Relaxed structures from a DFT study of cleavage through a sheet of interstitial C in the (111) plane of Al (Fm-3m); 3.63 C per nm² or 1 per 4 primitive cells of the plane, neutral cell, cut between atomic planes 2.30 Å apart

They can include metastable forms, forms that only their symmetry keeps from distorting, and reference structures, such as a clean host or a free molecule. Many lattices were held, and may come from another functional. Learned potentials proposed many of the starting structures, and made any amorphous part.

A slab (28 Al and 1 C atoms), relaxed in r2SCAN with the first 4 atoms held:
29
Lattice="5.6401 0 0 2.82 4.8844 0 0 0 26.3" pbc="T T F"
Al 1.406 0.812 13.158
Al 4.226 0.812 13.158
Al 2.816 3.254 13.158
Al 5.636 3.254 13.158
Al 1.406 0.811 6.198
Al 4.226 0.812 6.186
Al 2.816 3.255 6.198
Al 5.635 3.255 6.198
Al 2.817 1.625 8.52
Al 5.634 1.625 8.52
Al 4.226 4.068 8.53
Al 7.046 4.07 8.52
Al 4.226 2.44 10.837
Al 7.046 2.44 10.819
Al 5.636 4.883 10.837
Al 8.456 4.883 10.837
Al 4.226 4.068 15.422
Al 2.808 1.631 15.475
Al 5.643 1.631 15.475
Al 7.046 4.06 15.475
Al 2.858 0.022 17.783
Al 5.594 0.022 17.783
Al 4.226 2.392 17.783
Al 7.046 2.44 17.774
C 4.226 4.068 18.937
Al 1.406 0.81 20.288
Al 4.226 0.812 20.347
Al 2.818 3.256 20.288
Al 5.634 3.256 20.288
